CsEr₃Se₅ in #62; r2SCAN+rVV10; effective electron mass in the b direction: 0.25 m0; electron effective mass along [001]: 0.43 m0; electron effective mass along [100]: 13 m0